Q: What does mTASK give for Cd3In2GaP3Se3 [Cm, monoclinic] (under an applied pressure of 1 GPa)?
A: The computed minimum direct band gap is 1.949 eV.